First-principles data

| compound | space group | case | theory | cost of the cheapest exchange of two atoms by a learned potential [eV] | height of the lowest other order in a small cell by a learned potential [meV per atom] |
|---|---|---|---|---|---|
| Na3LiS2O8 | P-4, no. 81 | pair: Li Na | a learned potential | -0.63 | -17 |
| BeTa4B7 | P-6m2, no. 187 | pair: B Be | a learned potential | -0.01 | -1 |
| Tc2Os2Sr3O12 | C2, no. 5 | pair: Os Tc | a learned potential | 0.08 | 2 |